| Crystal | Symmetry | Functional | Result |
|---|---|---|---|
| InAgRb<sub>2</sub>Cl<sub>6</sub> double perovskite | - | DFT-r2SCAN | density 3.574 g/cm³; mean distance to the nearest neighbour 2.771 Å; lattice constant a 10.41 Å; mean distance from the In site to its 6 nearest neighbours 2.525 Å |
| orthorhombic AlB<sub>3</sub>N<sub>3</sub>As | Imm2 | rev-vdW-DF2 | density 3.084 g/cm³; mean distance to the nearest neighbour 1.566 Å; lattice constant a 5.778 Å; lattice constant b 6.496 Å; lattice constant c 5.059 Å; mean distance from the As site to its 3 nearest neighbours 1.961 Å |